| Crystal | System | Theory | Remark | Result |
|---|---|---|---|---|
| rutile TiO2 with 1 Hf for Ti in 8 formula units | (110) film clamped to the lattice of RuO2, space group P1, the ideal rutile cell's axes a ≤ b, single domain at 0 K and fixed strain | DFT-PBEsol | the same calculation in r2SCAN+rVV10 missed its lab check; functionals disagree on how polar it is; for one orientation of the dopants; the cell is polar, so this may be a frozen ferroelectric's response; undoped rutile TiO2 comes out much too soft | mean static permittivity 311; static permittivity normal to the film 186; static permittivity along a 217; static permittivity along b 256; static permittivity along c 460 |
| surface dissociation step CH₃C(C)CH₃* + * → CH₃C(C)CH₂* + H* on Al/Ni-terminated NiAl(110) | - | r²SCAN+rVV10//rev-vdW-DF2 | the same calculation in rev-vdW-DF2 missed its lab check; the surface itself rearranges | activation barrier from the adsorbed reactant 1.11 eV |
| H2S adsorbed on bare diamond(100), with symmetric dimers (2×1) | coverage 0.99 per nm², intact | ωB97M-V//r²SCAN+rVV10 | the same calculation in r2SCAN+rVV10 missed its lab check; at best metastable, as a reacted form is lower in r2SCAN+rVV10 | adsorption energy (negative if bound) -0.31 eV |
| aqueous Al(OH)F(H₂O)-OAl(OH)₂(H₂O) + F⁻ reaction (Al–O cleavage, Al₂O₃ cluster model) | plus 3 explicit H2O, etchant conc. 1 M, route beginning with attachment of the incoming group to the metal | ωB97M-V/SMD//B3LYP-D4 | this method missed its lab check; the metal has fewer neighbors than in many solids, so may react far more easily than its film; the metal may hold too few waters; ωB97M-V's barriers on metals are below measured ones; forms with a further bridge, which can be much lower, were left out | Gibbs energy barrier at 25 °C (largest rise from the reactants or any minimum reached first) 27.7 kJ/mol; log10 of the Eyring rate per bond in s⁻¹ (25 °C, 1 mol/L of etchant) 7.9 |
| TiN(111), with a full layer of O in the places of the next N | surface Ti atom (bonded to 3 O and 3 N; 0.9 Å below the surface's top heavy atom; one of 12 alike) | r²SCAN+rVV10 | an idealized termination | bond length Ti-O 1.96 Å; shortest bond length Ti-N 2.12 Å; longest bond length Ti-N 2.13 Å |
| amorphous SiO₂ with 4.1×10¹⁴ OH/cm² | reaction O-[C5H13O2Si]* + Mo(NtBu)2(NMe2)2 → O-Mo(NtBu)2(NMe2)* + [C5H13O2Si]NMe2 (Mo(NtBu)2(NMe2)2 = bis(tert-butylimido)bis(dimethylamido)molybdenum) at a full inhibitor layer of trimethoxy(propyl)silane (bound by Si(nPr)(OMe)3 + H* → SiC5H13O2* + CH4O; 2.8 per nm²), A = 1.45 nm², P = 10 Pa | transition-state theory on optB88-vdW//r²SCAN+rVV10 | not checked against measurements; from a constrained structure, not a true saddle; one patch of a glass that a learned potential made; the slab has a lower form; with estimated vibrations | Arrhenius activation energy of the reaction from the adsorbed state (250 °C) 4.93 eV; log10 of the rate constant of the reaction from the adsorbed state in s⁻¹ (250 °C) -39.7; log10 of the reaction probability per collision (250 °C) -49.7 |
| Cl2 adsorbed on β-Si3N4(0001) with 6.0 NH2 and 6.0 NH per nm² | coverage 0.67 per nm², intact | HSE06-D3//r²SCAN+rVV10 | not checked against measurements | adsorption energy (negative if bound) -0.56 eV |
| silicon (100) surface in the 2×1 reconstruction with one fluorine atom bonded to each dimer atom | surface F atom (bonded to Si; level with the adsorbate-free surface's top heavy atom) beside reacted GaMe3 (split into C2H6Ga (on Si) and CH3 (on Si)), surface concentration Γ = 0.85 nm⁻² | r²SCAN on r²SCAN+rVV10 geometries | other products may be lower | Bader charge of F (ground state) -0.86 e; Bader charge of F (with the core hole, counting its charge) -0.08 e |
| tetragonal rutile SnO₂ | Naᵢ center | DD-RSH-CAM | a lower state may be missing; this method missed its lab check | highest stable charge 1 e; lowest stable charge 0.00 e |
| rhodium deposition on Rh(111) by thermal ALD cycles of an (EtCp)Rh(CO)2 dose, exposure to NH₃ and a final H₂ step | doses: 10 Pa for 2 s then 100 Pa for 10 s then 100 Pa for 10 s, with 5 s purges | a mean-field microkinetic model on r²SCAN+rVV10//rev-vdW-DF2 (worse than guessing on published processes) | this model missed its lab check; the model has no sink for the precursor's carbon, so any that stays limits growth; the slab's lower magnetic state isn't used; self-limited growth | net Rh growth per cycle (200 °C) 0.29 atoms/nm²; net Rh growth per cycle (300 °C) 3.0 atoms/nm²; net Rh growth per cycle (400 °C) 3.2 atoms/nm² |
| surface dissociation step AlH₃Cl* + * → AlH₂Cl* + H* on Al/Co-terminated CoAl(110) | - | r²SCAN+rVV10//rev-vdW-DF2 | the same calculation in rev-vdW-DF2 missed its lab check; the barrier may be too low, as DFT didn't follow the whole path; the slab's lower magnetic state isn't used | activation barrier from the adsorbed reactant 0.04 eV |
| an extra Al atom in amorphous Si2N2O | charge +3, Fermi level at mid-gap, mean over cells' lowest sites | PBEsol on r²SCAN geometries | not checked against measurements; a learned potential made the glass; the guest binds to a flaw of the glass in some cells | solution energy (against bulk Al) 2.36 eV; solution energy (against a free Al atom) -1.45 eV |
| GaN(0001) with co-adsorbed H on surrounding sites | reaction Al(CH3)3(g) + NH2* → NH(Al(CH3)2)* + CH4(g) (exchange with a surface group; the two bonds swap partners) at a surface Ga atom, 0.75 ML H coverage, H on an adjacent Ga, 1.05 nm² surface cell | r²SCAN+rVV10 | other bonds change too; the surface rearranged as it relaxed | Bader charge of the reacting N atom at the transition state -1.63 e; Bader charge of the reacting H atom at the transition state 0.33 e; Bader charge of the reacting Al atom at the transition state 2.42 e; Bader charge of the reacting C atom at the transition state -0.61 e |
| interstitial hydrogen in amorphous InGaZnO₄ quenched at 270 K/ps | q = 0, H–Zn = 1.79 Å, H–In = 2.06 Å, nearest O at 2.43 Å from H | DFT (r2SCAN) | a learned potential made the glass | Bader charge of H -0.21 e |
| monoclinic (P21/c) ZrO2 with Nb on 12.5% of the cation sites and N on 6.25% of the anion sites | stress-free, one quasi-random Zr28Nb4O60N4 cell | r²SCAN+rVV10 | - | mean Born effective charge of Nb 6.12 e; mean Born effective charge of Zr 5.37 e; mean Born effective charge of O -2.70 e; mean Born effective charge of N -3.23 e |
| self-trapped holes (a peroxide at charge +2) in amorphous In-Ga-Zn oxide (In:Ga:Zn = 1:3:2) | Fermi level at the conduction band minimum, against the perfect film | HSE06 (relaxed in HSE06) | a learned potential made the glass; not checked against measurements, and a related check on crystals missed | standard deviation over sites at the top of the valence band of the formation energy (charge +2) 0.33 eV; standard deviation over sites at the top of the valence band of the formation energy (charge +1) 0.22 eV |